DFT results

Within r2SCAN+rVV10, CaPbI4 [C2/m] is found to have a valence band DOS mass of 0.85 m_0, an effective density of states in the valence band at 300 K of 2e+19 per cm³ and a valence-band separation Ev1 − Ev2 of 0.49 eV. WAs2O8 [C2/m] was studied in r2SCAN+rVV10, where its valence band DOS mass equals 11 m_0, its effective density of states in the valence band at 300 K equals 9.7e+20 per cm³ and its valence-band separation Ev1 − Ev2 equals 0.18 eV. ZrSnF6 [Cmme] was studied in r2SCAN+rVV10, where its valence band DOS mass equals 3.1 m_0, its effective density of states in the valence band at 300 K equals 1.4e+20 per cm³ and its valence-band separation Ev1 − Ev2 equals 0.28 eV. NpOBr2 [Cm] was studied in r2SCAN+rVV10, where its valence band DOS mass equals 11 m_0, its effective density of states in the valence band at 300 K equals 9.5e+20 per cm³ and its separation of the two highest valence bands in the VBM spin channel equals 0.17 eV. Within r2SCAN+rVV10, Zn2(TeO3)Cl2 [Pccn] is found to have a valence band DOS mass of 3.6 m_0, an effective density of states in the valence band at 300 K of 1.7e+20 per cm³ and a valence-band separation Ev1 − Ev2 of 0.00 eV. Within r2SCAN+rVV10, Pb2CuO2BrCl [Cm] is found to have a valence band DOS mass of 3.6 m_0, an effective density of states in the valence band at 300 K of 1.7e+20 per cm³ and a separation of the two highest valence bands in the VBM spin channel of 0.17 eV. SrSn2I6 [C2/m] was studied in r2SCAN+rVV10, where its valence band DOS mass equals 3.9 m_0, its effective density of states in the valence band at 300 K equals 1.9e+20 per cm³ and its valence-band separation Ev1 − Ev2 equals 0.01 eV. Within r2SCAN+rVV10, beta′-arsenic(III) telluride [P2_1/m] is found to have a valence band DOS mass of 0.96 m_0, an effective density of states in the valence band at 300 K of 2.4e+19 per cm³ and a valence-band separation Ev1 − Ev2 of 0.00 eV. Within r2SCAN+rVV10, BiInCl6 [C2] is found to have a valence band DOS mass of 6.2 m_0, an effective density of states in the valence band at 300 K of 3.8e+20 per cm³ and a valence-band separation Ev1 − Ev2 of 0.52 eV. Within r2SCAN+rVV10, CuTc2O8 [P-1] is found to have a valence band DOS mass of 13 m_0, an effective density of states in the valence band at 300 K of 1.2e+21 per cm³ and a separation of the two highest valence bands in the VBM spin channel of 0.36 eV. HfSnSe3 [P2_1/m] was studied in r2SCAN+rVV10, where its valence band DOS mass equals 0.79 m_0, its effective density of states in the valence band at 300 K equals 1.7e+19 per cm³ and its valence-band separation Ev1 − Ev2 equals 0.80 eV. Within r2SCAN+rVV10, BaSbS2F [P-1] is found to have a valence band DOS mass of 5.9 m_0, an effective density of states in the valence band at 300 K of 3.6e+20 per cm³ and a valence-band separation Ev1 − Ev2 of 0.00 eV.